Relaxed structures from a DFT study of Co on Al's site at the threading edge (a-type) dislocation in AlN (P63mc)

They can include metastable forms and reference structures, such as a clean host or a free molecule. Learned potentials proposed many of the starting structures, and made any amorphous part.

The defect in the dipole's cell (Al339CoN340, net moment 4 μB), relaxed in r2SCAN:
680
Lattice="26.4386 0 -0.0002 1.6211 26.9622 -0.0001 0 0 9.9566" pbc="T T T"
Al 20.355 21.886 0.013
Al 23.96 21.854 0.006
N 8.981 9.059 1.821
N 22.19 16.244 1.837
N 20.888 19.108 1.809
N 23.499 19.09 1.809
N 18.92 0.202 1.902
N 22.187 0.175 1.901
N 15.622 0.344 1.901
N 25.483 0.264 1.9
N 2.369 0.423 1.899
N 12.298 0.54 1.901
N 5.697 0.589 1.9
N 8.996 0.65 1.902
N 20.569 2.831 1.896
N 23.808 2.844 1.896
N 0.641 2.941 1.897
N 17.325 2.903 1.898
N 3.958 3.104 1.899
N 14.034 3.06 1.9
N 7.323 3.302 1.902
N 10.68 3.279 1.902
N 19.007 5.522 1.892
N 22.189 5.488 1.891
N 25.38 5.533 1.892
N 15.804 5.635 1.898
N 2.167 5.656 1.897
N 12.528 5.841 1.906
N 5.463 5.87 1.906
N 8.982 6.245 1.932
N 20.659 8.192 1.882
N 23.724 8.193 1.881
N 17.614 8.285 1.883
N 26.777 8.29 1.882
N 3.334 8.477 1.879
N 14.625 8.463 1.88
N 11.751 8.736 1.858
N 6.205 8.763 1.856
N 22.191 10.888 1.871
N 19.209 10.957 1.873
N 25.175 10.954 1.873
N 1.681 11.142 1.876
N 16.27 11.141 1.877
N 4.585 11.386 1.871
N 13.367 11.374 1.872
N 7.483 11.626 1.857
N 10.477 11.619 1.858
N 20.716 13.613 1.86
N 23.665 13.607 1.859
N 17.805 13.817 1.872
N 26.579 13.806 1.871
N 3.05 14.042 1.875
N 14.897 14.043 1.876
N 5.981 14.246 1.871
N 11.972 14.243 1.871
N 8.978 14.314 1.869
N 19.327 16.474 1.861
N 25.055 16.452 1.859
N 1.512 16.703 1.875
N 16.43 16.716 1.876
N 4.46 16.891 1.877
N 13.487 16.897 1.877
N 7.464 16.989 1.877
N 10.488 16.99 1.877
N 26.309 19.349 1.874
N 18.064 19.373 1.875
N 2.841 19.522 1.881
N 15.096 19.541 1.882
N 5.892 19.634 1.883
N 12.054 19.645 1.883
N 8.975 19.677 1.883
N 24.02 21.838 1.902
N 20.31 21.863 1.9
N 27.339 22.049 1.898
N 17.011 22.09 1.899
N 4.16 22.211 1.893
N 13.774 22.247 1.894
N 7.376 22.306 1.892
N 10.573 22.32 1.892
N 22.169 24.455 1.909
N 25.503 24.544 1.905
N 18.836 24.591 1.906
N 2.403 24.719 1.899
N 15.511 24.792 1.9
N 5.707 24.875 1.897
N 12.231 24.929 1.898
N 8.976 24.957 1.897
Al 22.189 17.988 2.437
Co 22.18 20.729 2.382
Al 18.935 2.012 2.476
Al 22.188 1.983 2.476
Al 15.653 2.15 2.477
Al 25.46 2.064 2.476
Al 2.329 2.218 2.477
Al 12.327 2.349 2.477
Al 5.668 2.394 2.476
Al 8.998 2.467 2.476
Al 20.59 4.63 2.477
Al 23.792 4.642 2.477
Al 0.579 4.735 2.478
Al 17.382 4.702 2.478
Al 3.853 4.894 2.48
Al 14.131 4.856 2.48
Al 7.223 5.098 2.497
Al 10.789 5.071 2.503
Al 19.105 7.319 2.479
Al 22.191 7.284 2.478
Al 25.282 7.328 2.479
Al 1.908 7.448 2.482
Al 16.051 7.43 2.482
Al 4.902 7.636 2.484
Al 13.062 7.613 2.484
Al 7.718 7.94 2.492
Al 10.229 7.918 2.49
Al 20.681 9.982 2.476
Al 23.701 9.983 2.476
Al 17.685 10.081 2.478
Al 26.703 10.084 2.477
Al 3.215 10.276 2.477
Al 14.739 10.264 2.477
Al 6.114 10.537 2.474
Al 11.839 10.517 2.473
Al 8.978 10.759 2.472
Al 19.21 12.74 2.473
Al 22.189 12.666 2.47
Al 25.172 12.736 2.472
Al 1.665 12.938 2.474
Al 16.284 12.939 2.474
Al 4.576 13.174 2.475
Al 13.374 13.165 2.474
Al 7.495 13.377 2.477
Al 10.459 13.372 2.477
Al 20.704 15.378 2.464
Al 23.672 15.37 2.464
Al 17.809 15.609 2.471
Al 26.574 15.595 2.471
Al 3.041 15.835 2.475
Al 14.905 15.838 2.475
Al 5.986 16.021 2.477
Al 11.964 16.02 2.477
Al 8.976 16.085 2.477
Al 24.97 18.232 2.462
Al 19.409 18.259 2.463
Al 1.41 18.496 2.475
Al 16.527 18.512 2.475
Al 4.397 18.676 2.476
Al 13.546 18.683 2.476
Al 7.444 18.77 2.476
Al 10.506 18.772 2.476
Al 18.59 21.115 2.458
Al 25.753 21.083 2.455
Al 2.584 21.294 2.469
Al 15.34 21.317 2.47
Al 5.794 21.417 2.473
Al 12.151 21.43 2.473
Al 8.977 21.462 2.474
Al 23.858 23.633 2.471
Al 20.473 23.655 2.471
Al 27.218 23.833 2.472
Al 17.124 23.88 2.473
Al 4.091 23.997 2.474
Al 13.838 24.038 2.474
Al 7.358 24.096 2.474
Al 10.596 24.111 2.474
Al 22.17 26.284 2.474
Al 18.867 26.401 2.475
Al 25.472 26.351 2.475
Al 2.36 26.511 2.475
Al 15.545 26.594 2.475
Al 5.684 26.671 2.475
Al 12.248 26.732 2.475
Al 8.977 26.759 2.474
N 7.688 7.845 4.344
N 10.261 7.829 4.344
N 8.977 10.729 4.33
N 20.691 15.347 4.339
N 23.684 15.34 4.339
N 22.186 17.921 4.297
N 19.415 18.23 4.342
N 24.965 18.202 4.34
N 18.933 2.032 4.388
N 22.19 2.004 4.387
N 25.462 2.089 4.386
N 2.331 2.246 4.387
N 15.65 2.173 4.389
N 5.672 2.422 4.392
N 12.321 2.375 4.393
N 8.997 2.49 4.393
N 20.591 4.642 4.381
N 17.385 4.715 4.383
N 23.792 4.656 4.38
N 0.575 4.753 4.382
N 3.848 4.915 4.387
N 14.134 4.874 4.388
N 7.234 5.128 4.395
N 10.768 5.106 4.394
N 19.11 7.316 4.371
N 22.192 7.284 4.371
N 25.277 7.327 4.371
N 1.894 7.439 4.369
N 16.065 7.419 4.37
N 4.869 7.61 4.363
N 13.092 7.586 4.365
N 20.679 9.972 4.364
N 23.703 9.973 4.364
N 17.679 10.064 4.365
N 26.709 10.07 4.365
N 14.734 10.242 4.366
N 3.22 10.255 4.365
N 6.117 10.507 4.354
N 11.835 10.487 4.356
N 22.189 12.649 4.354
N 19.196 12.719 4.358
N 25.185 12.716 4.357
N 1.679 12.917 4.363
N 16.27 12.917 4.364
N 13.36 13.143 4.363
N 4.59 13.153 4.362
N 7.502 13.357 4.353
N 10.451 13.352 4.353
N 17.798 15.587 4.358
N 26.584 15.574 4.357
N 3.05 15.817 4.366
N 14.895 15.819 4.366
N 5.992 16.008 4.364
N 11.957 16.005 4.364
N 8.976 16.075 4.363
N 1.399 18.482 4.368
N 16.537 18.496 4.369
N 4.393 18.67 4.372
N 13.55 18.675 4.373
N 7.443 18.768 4.372
N 10.507 18.769 4.372
N 18.626 21.122 4.401
N 25.716 21.092 4.4
N 2.568 21.305 4.388
N 15.357 21.325 4.388
N 5.789 21.428 4.382
N 12.157 21.438 4.382
N 8.977 21.473 4.381
N 20.481 23.686 4.395
N 23.849 23.663 4.395
N 17.127 23.903 4.391
N 27.214 23.859 4.389
N 4.09 24.021 4.387
N 7.359 24.116 4.385
N 10.596 24.129 4.385
N 13.839 24.058 4.387
N 22.169 26.309 4.392
N 18.864 26.424 4.392
N 25.473 26.375 4.391
N 2.362 26.542 4.388
N 15.54 26.62 4.391
N 5.687 26.699 4.388
N 8.978 26.782 4.388
N 12.246 26.755 4.389
N 22.177 20.757 4.498
Al 12.54 5.848 4.941
Al 5.448 5.879 4.939
Al 8.977 6.301 4.862
Al 8.98 9 4.942
Al 22.189 16.213 4.946
Al 18.917 0.229 4.965
Al 22.19 0.202 4.965
Al 25.486 0.293 4.965
Al 15.617 0.371 4.965
Al 2.372 0.454 4.964
Al 5.698 0.614 4.962
Al 12.294 0.564 4.963
Al 8.996 0.671 4.961
Al 17.324 2.924 4.963
Al 20.57 2.85 4.964
Al 23.809 2.866 4.963
Al 0.641 2.967 4.962
Al 3.957 3.131 4.96
Al 14.033 3.084 4.96
Al 7.323 3.327 4.954
Al 10.678 3.306 4.954
Al 19.012 5.532 4.961
Al 22.19 5.499 4.962
Al 25.376 5.545 4.961
Al 15.814 5.643 4.957
Al 2.156 5.668 4.956
Al 20.659 8.189 4.964
Al 23.724 8.191 4.963
Al 17.617 8.277 4.964
Al 26.774 8.284 4.964
Al 14.632 8.446 4.965
Al 3.327 8.462 4.964
Al 6.209 8.726 4.956
Al 11.748 8.7 4.956
Al 19.202 10.943 4.964
Al 22.191 10.878 4.963
Al 25.182 10.941 4.964
Al 1.69 11.124 4.964
Al 16.26 11.121 4.964
Al 4.596 11.363 4.963
Al 13.355 11.35 4.963
Al 7.494 11.597 4.961
Al 10.465 11.59 4.961
Al 20.709 13.593 4.961
Al 23.671 13.588 4.961
Al 17.793 13.795 4.962
Al 26.592 13.786 4.962
Al 3.065 14.021 4.964
Al 14.882 14.02 4.964
Al 5.994 14.226 4.965
Al 11.958 14.223 4.965
Al 8.978 14.299 4.964
Al 19.326 16.446 4.957
Al 25.055 16.425 4.957
Al 1.516 16.684 4.965
Al 16.426 16.695 4.965
Al 4.465 16.876 4.968
Al 13.481 16.88 4.968
Al 7.466 16.979 4.967
Al 10.485 16.98 4.967
Al 20.935 19.05 4.976
Al 23.454 19.025 4.979
Al 18.1 19.349 4.972
Al 26.272 19.325 4.972
Al 2.824 19.513 4.972
Al 15.112 19.53 4.972
Al 5.886 19.633 4.97
Al 12.06 19.642 4.97
Al 8.975 19.678 4.969
Al 20.369 21.897 5.002
Al 23.956 21.872 4.997
Al 17.027 22.107 4.973
Al 27.322 22.07 4.973
Al 4.153 22.227 4.968
Al 7.375 22.319 4.967
Al 10.575 22.331 4.967
Al 13.781 22.259 4.968
Al 22.168 24.493 4.968
Al 18.833 24.615 4.969
Al 25.504 24.571 4.969
Al 2.403 24.747 4.967
Al 15.509 24.814 4.966
Al 5.709 24.899 4.966
Al 12.23 24.948 4.965
Al 8.977 24.977 4.965
N 11.751 8.736 6.836
N 6.205 8.763 6.834
N 8.981 9.059 6.8
N 22.191 10.887 6.849
N 4.584 11.387 6.849
N 7.483 11.626 6.836
N 10.477 11.62 6.836
N 20.716 13.611 6.838
N 23.665 13.605 6.837
N 26.578 13.807 6.849
N 5.981 14.246 6.849
N 11.972 14.244 6.85
N 8.978 14.315 6.847
N 22.19 16.233 6.804
N 19.331 16.474 6.839
N 25.051 16.453 6.837
N 20.903 19.133 6.828
N 23.483 19.117 6.827
N 26.303 19.351 6.849
N 18.92 0.205 6.88
N 22.188 0.178 6.879
N 15.622 0.344 6.88
N 25.482 0.264 6.878
N 2.369 0.423 6.877
N 12.298 0.54 6.88
N 5.696 0.589 6.878
N 8.997 0.65 6.88
N 20.569 2.832 6.874
N 23.808 2.845 6.874
N 0.641 2.941 6.875
N 17.325 2.903 6.876
N 3.958 3.104 6.877
N 14.034 3.06 6.878
N 7.323 3.302 6.88
N 10.68 3.279 6.881
N 19.007 5.522 6.871
N 22.189 5.488 6.869
N 25.38 5.533 6.871
N 15.804 5.635 6.876
N 2.167 5.656 6.876
N 12.528 5.841 6.884
N 5.463 5.87 6.884
N 8.982 6.245 6.91
N 20.659 8.191 6.86
N 23.725 8.193 6.86
N 17.614 8.285 6.861
N 26.777 8.29 6.86
N 3.334 8.477 6.857
N 14.625 8.463 6.859
N 19.209 10.956 6.851
N 25.175 10.953 6.851
N 1.68 11.142 6.854
N 16.27 11.141 6.855
N 13.367 11.374 6.85
N 17.806 13.818 6.85
N 3.05 14.043 6.853
N 14.897 14.043 6.854
N 1.51 16.705 6.854
N 16.432 16.717 6.855
N 4.459 16.891 6.855
N 13.488 16.897 6.856
N 7.463 16.989 6.855
N 10.488 16.99 6.855
N 18.069 19.374 6.851
N 2.838 19.522 6.859
N 15.099 19.541 6.86
N 5.891 19.634 6.861
N 12.055 19.645 6.861
N 8.975 19.677 6.861
N 23.947 21.837 6.89
N 20.384 21.858 6.891
N 27.327 22.049 6.878
N 17.024 22.09 6.879
N 4.157 22.211 6.872
N 13.777 22.247 6.873
N 7.375 22.305 6.87
N 10.574 22.319 6.87
N 22.169 24.467 6.886
N 25.498 24.542 6.884
N 18.841 24.588 6.885
N 2.401 24.718 6.877
N 15.513 24.791 6.879
N 5.707 24.875 6.875
N 12.232 24.929 6.876
N 8.976 24.957 6.875
Al 22.191 20.665 7.335
Al 22.189 12.664 7.448
Al 20.704 15.374 7.443
Al 23.672 15.367 7.443
Al 17.811 15.611 7.449
Al 26.571 15.597 7.449
Al 22.188 17.961 7.415
Al 24.963 18.234 7.437
Al 19.415 18.26 7.437
Al 18.616 21.114 7.428
Al 25.73 21.082 7.428
Al 2.578 21.294 7.447
Al 15.347 21.317 7.447
Al 23.848 23.635 7.45
Al 20.483 23.656 7.449
Al 18.934 2.013 7.454
Al 22.189 1.984 7.454
Al 15.653 2.149 7.455
Al 25.46 2.064 7.455
Al 2.329 2.217 7.455
Al 12.327 2.349 7.455
Al 5.668 2.394 7.455
Al 8.998 2.467 7.455
Al 20.59 4.63 7.455
Al 23.792 4.642 7.455
Al 0.579 4.735 7.456
Al 17.382 4.702 7.456
Al 3.853 4.894 7.458
Al 14.131 4.856 7.459
Al 7.223 5.098 7.476
Al 10.789 5.071 7.481
Al 19.105 7.319 7.457
Al 22.191 7.284 7.456
Al 25.282 7.328 7.457
Al 1.909 7.448 7.46
Al 16.051 7.43 7.46
Al 4.902 7.636 7.462
Al 13.062 7.613 7.463
Al 7.718 7.94 7.47
Al 10.229 7.918 7.468
Al 20.681 9.982 7.454
Al 23.701 9.982 7.454
Al 17.685 10.081 7.456
Al 26.703 10.084 7.456
Al 3.215 10.276 7.455
Al 14.739 10.265 7.455
Al 6.114 10.537 7.452
Al 11.839 10.517 7.452
Al 8.978 10.759 7.45
Al 19.209 12.739 7.451
Al 25.173 12.735 7.451
Al 1.664 12.938 7.452
Al 16.284 12.94 7.452
Al 4.576 13.174 7.453
Al 13.374 13.166 7.453
Al 7.495 13.378 7.455
Al 10.459 13.373 7.455
Al 3.039 15.836 7.453
Al 14.906 15.839 7.453
Al 5.985 16.021 7.455
Al 11.965 16.02 7.456
Al 8.976 16.086 7.456
Al 1.405 18.498 7.454
Al 16.532 18.514 7.454
Al 4.395 18.676 7.454
Al 13.548 18.683 7.455
Al 7.443 18.77 7.454
Al 10.507 18.772 7.454
Al 5.793 21.417 7.451
Al 12.152 21.429 7.451
Al 8.977 21.462 7.452
Al 27.214 23.833 7.452
Al 17.128 23.879 7.452
Al 4.09 23.996 7.452
Al 13.84 24.038 7.452
Al 7.358 24.095 7.452
Al 10.596 24.111 7.453
Al 22.17 26.288 7.453
Al 25.471 26.349 7.453
Al 18.868 26.399 7.453
Al 2.359 26.511 7.454
Al 15.545 26.593 7.453
Al 5.683 26.67 7.453
Al 12.248 26.732 7.453
Al 8.977 26.758 7.453
N 19.11 7.316 9.35
N 22.192 7.284 9.349
N 25.278 7.327 9.349
N 1.894 7.439 9.347
N 16.065 7.419 9.349
N 4.869 7.61 9.341
N 13.092 7.586 9.343
N 7.688 7.845 9.322
N 10.261 7.829 9.322
N 20.679 9.971 9.342
N 23.704 9.973 9.342
N 17.679 10.064 9.344
N 26.709 10.069 9.343
N 14.734 10.242 9.344
N 3.22 10.255 9.343
N 6.117 10.507 9.333
N 11.835 10.487 9.334
N 8.977 10.729 9.308
N 22.189 12.648 9.332
N 19.195 12.718 9.336
N 25.185 12.715 9.335
N 1.679 12.917 9.342
N 16.269 12.917 9.342
N 13.36 13.143 9.342
N 4.59 13.153 9.341
N 7.502 13.357 9.331
N 10.451 13.352 9.332
N 20.691 15.344 9.32
N 23.683 15.337 9.319
N 17.799 15.587 9.337
N 26.584 15.573 9.335
N 3.05 15.817 9.344
N 14.896 15.819 9.345
N 5.992 16.008 9.342
N 11.957 16.005 9.342
N 8.976 16.075 9.341
N 22.186 17.9 9.266
N 19.411 18.226 9.314
N 24.968 18.197 9.311
N 1.399 18.482 9.347
N 16.538 18.497 9.348
N 18.933 2.031 9.366
N 22.19 2.003 9.365
N 25.462 2.088 9.364
N 2.331 2.246 9.365
N 15.65 2.172 9.367
N 5.672 2.422 9.37
N 12.321 2.375 9.371
N 8.997 2.49 9.371
N 20.591 4.642 9.359
N 17.385 4.715 9.361
N 23.792 4.656 9.359
N 0.575 4.752 9.36
N 3.848 4.915 9.365
N 14.134 4.874 9.366
N 7.234 5.128 9.373
N 10.768 5.106 9.373
N 4.392 18.67 9.35
N 13.55 18.675 9.351
N 7.443 18.768 9.35
N 10.507 18.769 9.35
N 22.191 20.716 9.383
N 18.624 21.117 9.368
N 25.717 21.088 9.369
N 2.568 21.305 9.365
N 15.356 21.325 9.365
N 5.789 21.428 9.36
N 12.156 21.438 9.36
N 8.977 21.473 9.359
N 20.481 23.681 9.376
N 23.847 23.656 9.377
N 17.127 23.902 9.369
N 27.213 23.858 9.368
N 4.09 24.021 9.365
N 7.359 24.116 9.363
N 10.596 24.129 9.363
N 13.839 24.057 9.365
N 22.169 26.306 9.373
N 18.865 26.423 9.37
N 25.472 26.373 9.369
N 2.362 26.541 9.366
N 15.541 26.619 9.369
N 5.687 26.699 9.367
N 8.978 26.782 9.366
N 12.246 26.755 9.367
Al 8.977 6.301 9.841
Al 18.917 0.227 9.943
Al 22.19 0.201 9.943
Al 25.485 0.292 9.943
Al 15.617 0.37 9.942
Al 2.372 0.454 9.942
Al 5.698 0.614 9.941
Al 12.294 0.564 9.941
Al 8.996 0.671 9.94
Al 20.57 2.85 9.942
Al 17.324 2.923 9.941
Al 23.809 2.866 9.941
Al 0.641 2.966 9.94
Al 3.957 3.13 9.938
Al 14.033 3.084 9.939
Al 7.323 3.327 9.932
Al 10.678 3.306 9.932
Al 19.012 5.531 9.94
Al 22.19 5.499 9.94
Al 25.376 5.545 9.939
Al 15.814 5.643 9.936
Al 2.156 5.667 9.935
Al 12.54 5.848 9.919
Al 5.448 5.879 9.917
Al 20.659 8.189 9.942
Al 23.724 8.191 9.942
Al 17.617 8.277 9.943
Al 26.774 8.284 9.942
Al 14.632 8.446 9.943
Al 3.327 8.462 9.942
Al 6.209 8.726 9.934
Al 11.748 8.7 9.934
Al 8.98 9 9.92
Al 19.202 10.942 9.942
Al 22.191 10.877 9.942
Al 25.182 10.94 9.942
Al 1.69 11.124 9.942
Al 16.26 11.121 9.942
Al 4.596 11.363 9.941
Al 13.355 11.35 9.941
Al 7.494 11.597 9.939
Al 10.465 11.59 9.939
Al 20.708 13.591 9.94
Al 23.672 13.586 9.94
Al 17.793 13.795 9.94
Al 26.591 13.786 9.94
Al 3.065 14.021 9.942
Al 14.882 14.02 9.942
Al 5.994 14.226 9.943
Al 11.958 14.223 9.943
Al 8.978 14.299 9.942
Al 22.189 16.208 9.935
Al 19.327 16.447 9.934
Al 25.054 16.426 9.935
Al 1.515 16.684 9.943
Al 16.426 16.695 9.943
Al 4.465 16.876 9.946
Al 13.481 16.88 9.946
Al 7.466 16.979 9.945
Al 10.485 16.98 9.946
Al 20.941 19.049 9.924
Al 23.448 19.026 9.927
Al 18.102 19.346 9.95
Al 26.268 19.323 9.95
Al 2.823 19.513 9.95
Al 15.112 19.53 9.95
Al 5.886 19.633 9.948
Al 12.06 19.642 9.948
Al 8.975 19.678 9.947
Al 17.026 22.105 9.948
Al 27.322 22.067 9.948
Al 4.153 22.227 9.946
Al 7.375 22.319 9.945
Al 10.575 22.331 9.945
Al 13.78 22.259 9.946
Al 22.168 24.487 9.948
Al 18.833 24.614 9.947
Al 25.503 24.567 9.947
Al 2.403 24.746 9.945
Al 15.509 24.814 9.945
Al 5.708 24.899 9.944
Al 12.23 24.948 9.943
Al 8.977 24.977 9.943
